First-principles data

We ran HSE06@PBE on the (100) surface of LaSi2NbO8 (space group I-4m2) (6.9 Å film) and found that its electron affinity (EA) is 3.82 eV.
When Ge on the As site (Ge_As) (site 5 of 5) in Ga₄Ba₇As₉ (space group Pmmn, orthorhombic) (1 in 18) is calculated with PET-OMAD-S (machine-learned potential), the ΔE_sub is 1.39 eV.